- ZrPtSi (space group Pnma, orthorhombic): HSE06 (remark: doubtful: it includes the strain energy of another functional's geometry) ΔEf -1.3 eV per atom
- MnCo5 (space group P-62m): optB88-vdW (remark: doubtful: it includes the strain energy of another functional's geometry) ΔEf 0.0 eV per atom
- CaHfNi2 (space group P4/mmm): AM05 ΔEf -0.3 eV per atom
- KRbCl₂F₂ (space group Cmcm, orthorhombic): r2SCAN ΔEf -2.0 eV per atom
- LaSc₃N₄ (space group P4/mmm, tetragonal): PET-OMAD-S (machine-learned potential) ΔEf -1.6 eV per atom
- Au₂Ag₂SnSb (space group R3m, rhombohedral): r2SCAN ΔEf 0.0 eV per atom
- BaPbBO₃Br (space group P3, trigonal): optB88-vdW ΔEf -2.5 eV per atom
- Ag₂CuIn (space group Pmm2, orthorhombic): SCAN+rVV10 (remark: doubtful: it relaxed to a cell whose proportions differ from the given one's by over 8%) ΔEf 0.0 eV per atom
- LaCd₅ (space group P6/mmm, hexagonal): optB88-vdW ΔEf -0.2 eV per atom
- Be₂AsN₃ (space group Cmc2₁, orthorhombic): LDA ΔEf -0.8 eV per atom
- Mg₂TeF₂ (space group I4/mmm, tetragonal): MS2 (remark: doubtful: it includes the strain energy of another functional's geometry) ΔEf -2.3 eV per atom
- HfWRuC (space group P6̄m2, hexagonal): LDA ΔEf -0.3 eV per atom
- LaYO₃ (space group P2/m, monoclinic): r²SCAN+D3(BJ) (remark: doubtful: it includes the strain energy of another functional's geometry) ΔEf -3.8 eV per atom
- Cs₅F₄Br (space group C2/m, monoclinic): PBEsol ΔEf -2.5 eV per atom
- V2TaWGe8 (space group P-1): r2SCAN ΔEf 0.0 eV per atom
- Mo4IrRh3 (space group I4/mmm): PBEsol ΔEf -0.2 eV per atom